Calculated properties

compound  symmetry  case  theory  theoretical smallest direct gap [eV]
KTlSe2  I4/mcm  (100) surface, 12.0 Å film  HSE12s+SOC  2.174